amorphous multicomponent oxide with In, Ga and Zn cations in a mole ratio of 10:1:1, O atom (bonded to 3 In at 1.97 to 2.20 Å), defect-free quenched configuration #5 by DFT-r2SCAN (remark: such values missed their lab check; a learned potential made the glass) → C_Q(¹⁷O) 3.73 MHz, EFG asymmetry parameter η 0.64
AlN, pair made of substitutional sulfur on the nitrogen site and substitutional magnesium on the aluminum site, charge +1, spin 1/2, about Cs symmetry, nucleus: S with 3 Al at 2.19 to 2.22 Å and 1 Mg at 2.35 Å, part of the defect, 3.16 Å from the atom with the most spin by DFT-HSE06 (remark: the isotropic part lacks core polarization) → smallest-magnitude principal component of A(³³S) 3.24 MHz, ³³S principal hyperfine coupling constant of intermediate magnitude 3.36 MHz, largest-magnitude principal value of the ³³S hyperfine tensor 22.0 MHz
amorphous SiO2 with 4.1 OH per nm², reaction O-H* + SiH3Cl → O-SiH3* + HCl (first ligand exchange), 1.45 nm² cell by rev-vdW-DF2//r²SCAN+rVV10 (remark: r2SCAN+rVV10 missed its lab check on barriers; one patch of a glass that a learned potential made) → forward barrier from the adsorbed state 0.99 eV, ΔE_TS (vs. separated reactants) 0.44 eV, E_a,rev (from adsorbed products) 0.92 eV, overall kinetic barrier (largest E_later − E_earlier over all pairs of states, counting desorption) 0.99 eV
a Ga dangling bond (backed by three As) near the interface of HfO2 on GaAs(110), 1.0 Å into the GaAs from interface 2, the lower (110) face of GaAs against HfO2, total charge 0, reaction: Ga• + H2O → Ga-OH + H by r²SCAN+rVV10 (remark: one path at one site in one model; the released atom ends up bonded, not free; the reactants have a lower arrangement; not checked against measurements) → energy change from the isolated neutral dangling bond and gaseous H2O to the initial state -0.30 eV
4H-SiC in P63mc, pair made of substitutional phosphorus on the silicon site and a carbon-on-silicon antisite, 4H polytype, charge 0, spin 1/2, on the quasi-cubic site of Si and the quasi-cubic site of Si, about C1 symmetry, nucleus: Si with 4 C at 1.88 to 1.93 Å, 3.03 Å from the atom with the most spin by r²SCAN on HSE06 geometries (remark: this charge is never the stable one; the isotropic part lacks core polarization) → ²⁹Si isotropic hyperfine coupling constant -24.6 MHz, anisotropic part b of the silicon-29 hyperfine interaction (where A∥ = a + 2b) -1.76 MHz
one Br atom on suspended monolayer h-BN with a tetravacancy from removing one N and its three nearest neighbours, its 6 edge atoms each passivated by one H, as landed by r²SCAN+rVV10 (remark: within the noise) → ω_max of the guest (harmonic, fixed sheet) 90 1/cm, frozen-sheet ν̃_harm of the 2nd highest guest mode 44 1/cm, guest harmonic frequency ω (mode 3 in descending order, sheet held stationary) 23 1/cm
reaction 3 Mo(C6H6)2(g) + SiHCl3(g) + H2(g) → Mo3Si(s) + 6 C6H6(g) + 3 HCl(g) by CCSD(T) with measured sublimation enthalpies and rev-vdW-DF2's formation energy of the solid → Δ_rH(298 K) -4.05 eV
isolated Nb atom on defective free-standing ML 1T-HfS2 (one V_S, upper S sublayer), adsorption site on approach from below by r²SCAN+rVV10 (remark: the spin state depends on the k-mesh) → Hirshfeld-partitioned spin magnetization on Nb 0.10 Bohr magnetons, total magnetic moment 1 Bohr magnetons